{"compound": "YHf4Mn5", "space_group": "P4/mmm", "method": "DFT (PBEsol)", "heat of formation [eV per atom]": 0.0}
{"compound": "Mg3AsCl3", "space_group": "Pm", "method": "DFT (PBEsol)", "heat of formation [eV per atom]": -1.3}